Computed values

gaseous RuBr2(CO)⁺, quartet, cation of: dibromo(carbonyl)ruthenium; PBE0-D3(BJ)//ωB97X-D3(BJ) (remark: a ground state's spin is unsure); E_elec(S = 1/2) − E_elec(S = 3/2) 0.16 eV
GeAsSe in Pnna, interstitial H, with the pure elements as reservoirs; rev-vdW-DF2 with HSE06 band edges (remark: a lower state may be missing; not checked against measurements); defect formation energy at mid-gap 0.69 eV; favoured charge state with the Fermi energy at the middle of the band gap 1 e
amorphous In-Ga-Zn oxide (In:Ga:Zn = 1:4:1), O atom (bonded to 3 Ga at 1.83 to 2.15 Å), defect-free, quenched sample 2; LAK on r2SCAN geometries (remark: such values missed their lab check; a learned potential made the glass); C_Q(¹⁷O) 4.29 MHz
acac(ads) + NH₃(ads) → Hacac(ads) + NH₂(ads) on Cu(111), Hacac: acetylacetone (enol), acac: acetylacetonate; harmonic transition-state theory on r2SCAN+rVV10//rev-vdW-DF2 (remark: the same calculation in rev-vdW-DF2 missed its lab check on barriers; a lower minimum lies just before the saddle); log10(k_f/s⁻¹) at 200 °C, per site at unit coverages 2.8; log10(k_f/s⁻¹) at 300 °C, per site at unit coverages 4.4; log10(k_f/s⁻¹) at 400 °C, per site at unit coverages 5.5
reaction of adsorbed Ti(CH₃CH(CH₂)CH₃)Br₃ with adsorbed H to give adsorbed TiBr₃ and CH₃CH(CH₃)CH₃ on Al-terminated Al₃Ti(110); harmonic transition-state theory on r2SCAN+rVV10//rev-vdW-DF2 (remark: the same calculation in rev-vdW-DF2 missed its lab check on barriers); log10(k_f/s⁻¹) at 200 °C, per site at unit coverages 5.0; log10(k_f/s⁻¹) at 300 °C, per site at unit coverages 6.6; log10(k_f/s⁻¹) at 400 °C, per site at unit coverages 7.7
loss of H⁺ from the neutral complex [Zr(C₂H₄NO₂)(OH)₃(H₂O)] to give [Zr(C₂H₄NO₂)(OH)₄]⁻ in water, ligand, in any protonation state: glycinate; LC-ωPBE-D3(BJ)/SMD//B3LYP-D4 with no outer waters and a literature proton hydration energy (remark: the same calculation in ωB97M-V/SMD missed its lab check; the method's mean absolute error on like measurements is 4.1 log units); acid ionization constant (pK_a) at 25 °C 9.7
ionizing electron–Si(SiH₃) collision yielding SiH₃⁺ + Si + 2e in the gas phase; CCSD(T)//ωB97X-D3(BJ) (remark: not checked against measurements); minimum energy thermochemically required for the reaction at 0 K 10.57 eV
In₂O₃ (space group Ia-3) with 6.25% of the In atoms replaced by Zr (1.9×10²¹ cm⁻³), uncharged dopants in a regular array, each next to 6 oxygen atoms, r2SCAN lattice as before doping, point symmetry 2 at the dopant, SOC ignored; LAK on r2SCAN geometries (remark: the same calculation in HSE06 missed its lab check; another form is close in energy, and other methods may prefer it); Fermi level position above the VBM 3.676 eV; energy upshift ΔE of the fundamental absorption edge 1.786 eV; electron conductivity effective mass 0.485 m_e; unscreened plasma energy ħω_p 2.33 eV
GaN, F_N defect, charge +2, defect conc. 1E20 cm-3, w/o free-carrier scattering; PBEsol (partly with r2SCAN force constants) + T-matrix and Boltzmann transport (remark: the same calculation in r2SCAN missed its lab check on dopants that give free carriers; the defect's scattering is probably a little low); 300 K lattice thermal conductivity k_⊥c 116 W m⁻¹ K⁻¹; lattice contribution to the thermal conductivity in the c direction at 300 K 107 W m⁻¹ K⁻¹
amorphous In-Ga-Zn oxide (In:Ga:Zn = 1:2:1), H atom (of a hydroxyl; nearest O at 0.966 and 2.46 Å; its O has Ga at 1.88 Å (which has 4 O), Ga at 2.04 Å (5 O)) at interstitial H (charge -1; as a hydroxyl; nearest metals Ga at 2.5 Å, Ga at 2.6 Å, Ga at 2.9 Å, Ga at 3.0 Å and Zn at 3.2 Å); HSE06 on r2SCAN geometries (remark: such values missed their lab check, which had only other elements; a learned potential made the glass; metals trap two of the electrons, and in HSE06 such forms are almost never as stable as charge +1); ²H quadrupolar coupling constant (C_Q) 0.297 MHz; asymmetry parameter η of the electric field gradient tensor 0.08
amorphous Ga2O3, Ga atom (bonded to 6 O; 3.52 Å from the defect) at interstitial H (charge +1; as a hydroxyl; nearest metals Ga at 2.3 Å, Ga at 2.4 Å, Ga at 2.4 Å, Ga at 2.8 Å and Ga at 3.0 Å); LAK on r2SCAN geometries (remark: such values missed their lab check; a learned potential made the glass); NQCC C_Q for Ga-71 -13.1 MHz
a rearranged form of bare monoclinic HfO2(001), 1.05 nm² cell; r2SCAN+rVV10; valence band maximum of the slab's upper half relative to vacuum -8.09 eV; vacuum-referenced CBM projected on the upper half of the slab -3.24 eV
Al/Ni-terminated NiAl(110) with adsorbed Ni(PF₃)₂; RPBE//rev-vdW-DF2 (remark: the same calculation in rev-vdW-DF2 missed its lab check); reaction energy to form it from solid nickel and gaseous HF, PH₃ and H₂ -2.91 eV
amorphous InGaZnO₄ with an amorphous Al₂O₃ overlayer, Ga vacancy with added 2 H (charge -1; 2.0 Å into the amorphous InGaZnO4 from the interface; nearest its centre are H at 1.0 Å, H at 1.1 Å and O at 1.6 Å) in a stack; PBEsol on HSE06 geometries (remark: atoms' shifts narrowly missed their lab check; one small model of the interface; includes a wider rearrangement of the stack; a lower structure may be missing); initial-state O 1s BE with the defect minus that without it, for one atom 2.9 Å from the defect center -0.46 eV; initial-state Ga 2p BE with the defect minus that without it, for one atom 3.0 Å from the defect center 0.06 eV; initial-state Al 2p BE with the defect minus that without it, for one atom 3.1 Å from the defect center 0.22 eV; initial-state Ga 2p BE with the defect minus that without it, for one atom 3.1 Å from the defect center -0.32 eV; initial-state Zn 2p BE with the defect minus that without it, for one atom 3.2 Å from the defect center -0.53 eV; initial-state In 3d BE with the defect minus that without it, for one atom 3.3 Å from the defect center -0.35 eV
NiF₂ + F channel of gas-phase NiF₃ dissociation; B2GP-PLYP-D3(BJ)//ωB97X-D3(BJ) (remark: not checked against measurements; an electronic state is unsure); bond cleavage energy at 0 K 1.59 eV
electron-attachment-induced fragmentation of vapor-phase TaF₃(OH) into TaF₂(OH)⁻ and neutral F; PBE0-D3(BJ)//ωB97X-D3(BJ) (remark: not checked against measurements); minimum energy thermochemically required for the reaction at 0 K 5.22 eV
gas-phase dissociative electron attachment e⁻ + SiMe2(SMe) → SiMe2⁻ + SMe; r2SCAN-D4//ωB97X-D3(BJ) (remark: not checked against measurements); minimum energy thermochemically required for the reaction at 0 K 2.27 eV
gaseous LaCl3(OH2), name: aquatrichlorolanthanum; CCSD(T)//ωB97X-D3(BJ) (remark: not checked against measurements); vertical ionisation energy (VIE) 10.98 eV; IE_ad 9.85 eV; vertical electron affinity EA_v 0.61 eV; adiabatic electron affinity 0.96 eV; vertical detachment energy of the anion 1.45 eV
Si(111), with one H on each top Si atom, ordered monolayer of the alkyne C14H26 (Si-H* + R-C≡CH → Si-CH=CHR*, R = dodecyl), 3.13 molecules per nm², 2 per cell; rev-vdW-DF2 (remark: not checked against measurements); average reaction energy per adsorbate (uncoated surface and gas as reference, negative = favourable) -2.88 eV; reaction energy per unit area relative to the uncoated surface and gas-phase molecules (negative = favorable) -9.0 eV/nm²
wurtzite ZnO with Mg on 16.7% of the cation sites, stress-free, one quasi-random Zn40Mg8O48 cell, single domain; GGA-PBEsol (remark: not checked against measurements); piezoelectric tensor element e33 1.30 C m⁻²; piezoelectric tensor element e31 -0.64 C m⁻²; piezoelectric tensor element e15 -0.48 C m⁻²; effective piezoelectric stress coefficient e31,f of a clamped film -1.31 C m⁻²
ScAl₇N₈ in Cm, As_N defect, ordered compound, not a random alloy, Wyckoff site 2a, 4 × Al at d_avg = 1.94 Å, Δμ_i = 0 for every element i (relative to the pure element); r2SCAN with HSE06 band edges (remark: not checked against measurements); defect formation energy at mid-gap 4.07 eV; favoured charge state with the Fermi energy at the middle of the band gap 0.00 e
a shorted capacitor of tetragonal (P4mm) KNbO3 (001) between Pt(001) electrodes, 17 cation planes thick, ending in KO, fcc Pt strained to fit the film, abrupt single-domain model; r2SCAN+rVV10 (remark: this method missed its lab check; includes any change in the interface's bonding); change in electron Schottky barrier height on polarization reversal (P away from minus toward the electrode) 0.87 eV; Φ_n(P away from electrode) − Φ_n(P toward electrode), scaled to a thick film 1.25 eV; λ_eff 0.147 Å
Ni diffusion along the Σ3 (111)[1-10] symmetric tilt grain boundary in bcc W; GGA-PBEsol (remark: the same calculation in r2SCAN missed its lab check); E_segr vs the solute in its ground-state site in bulk W (<0 = bound) -1.86 eV
S solute at the (112̄3)[11̄00] symmetrical tilt grain boundary in hcp Ru, area per solute atom of 0.83 nm²; r²SCAN (remark: only its sign was checked against measurements; the host has moments that may be an artifact); Rice-Wang embrittlement energy per solute atom, signed negative for embrittlers and positive for cohesion enhancers, solute not redistributed after cleavage -2.55 eV; W_sep(segregated) − W_sep(clean), as-cleaved solute position -0.49 J/m2